DFT results

Within ωB97X-D3(BJ), gaseous GeClBr (name: bromochlorogermylene) is found to have an internuclear separation R(Ge–Cl) of 2.171 Å, an internuclear separation R(Ge–Br) of 2.324 Å and a Br–Ge–Cl interatomic angle of 100 degrees.

The point defect O_i in 4H-SiC (4H polytype, charge 0, on the C site with 4 Si at 1.88 to 1.90 Å, atom: C with 1 O at 1.41 Å and 3 Si at 1.84 to 1.87 Å, 1.4 Å from the defect) was studied in HSE06 ΔSCF on r2SCAN geometries (remark: such values missed their lab check), where its C 1s XPS chemical shift vs. the equivalent site in the defect-free crystal equals 0.95 eV and its C 1s core-level binding energy shift relative to the average over C sites in the perfect crystal equals 0.92 eV.

Within RPBE on r2SCAN+rVV10 geometries, Sb single atom + V_S(top) + V_S(bottom), nearest pair, in free-standing 1T-HfS2 monolayer (remark: not checked against measurements; may not be converged; leaving the opening costs more) is found to have a ΔE‡ for passage through the sheet, relative to the landing site of 2.23 eV.

Within optB88-vdW//r2SCAN+rVV10, the reaction O-H* + RuO4 → O-RuO3(OH)* at a full inhibitor layer of 1,3-dimethylimidazol-2-ylidene (bound by IMe + H* → C5H9N2*; 0.7 per nm²) on amorphous SiO2 surface with an OH density of 4.1 nm⁻² (simulation cell cross-section 1.45 nm²) (remark: not checked against measurements; one patch of a glass that a learned potential made; the slab has a lower form) is found to have a transition-state energy relative to the separated reactants of 0.72 eV, an activation barrier from the adsorbed state of 1.39 eV, a ΔETS = ETS(with inhibitor) − ETS(without inhibitor), best site on each surface of 0.19 eV and a final-state energy with products adsorbed, relative to reactants at infinite separation of 0.40 eV.

Within PBEsol, perovskite-phase SrZrO3 ((110)-oriented film under +2% biaxial strain, Pnma phase, pseudocubic axes with a ≤ b, single domain, constant strain, T = 0 K) (remark: not checked against measurements) is found to have a minimum eigenvalue of the total (electronic + ionic) dielectric tensor of 36.6, an intermediate principal static relative permittivity of 39.4 and a static dielectric constant εs (largest principal component) of 61.9.

Cleavage along a (0001) plane doped with Nb at Co sites in Co (P6_3/mmc, #194) (4.78 Nb atoms/nm² (1 per 4 primitive surface cells), charge-neutral supercell, cleaved between atomic layers 1.98 Å apart) was studied in r2SCAN+rVV10 on rescaled PBEsol geometries (remark: not checked against measurements), where its relaxed work of separation W_sep (both surfaces combined) equals 4.92 J m-2.

wurtzite Al0.67Sc0.33N doped with 8.33% Gd on the cation sites (zero stress, single Al28Sc16Gd4N48 SQS, homogeneous polarization switching via the nonpolar h-BN-like phase) was studied in r2SCAN+rVV10 (remark: 4f levels left out), where its volume per cation site (TS) equals 23.20 Å3, its transition-state c/a ratio equals 1.262 and its calculated bandgap (at the transition state) equals 1.49 eV.

Within PBEsol on r2SCAN+rVV10 geometries, an isolated slab with 5 metal-atom layers built from bulk P21/c Hf0.5Zr0.5O2 in the (-111) orientation (Hf/Zr in alternate layers, double-sided adsorption, 3 H2O per side, cell area 44 Å²) (remark: not checked against measurements; sensitive to the arrangement of H) is found to have an absolute value of the vacuum-level discontinuity across the film of 0.01 eV.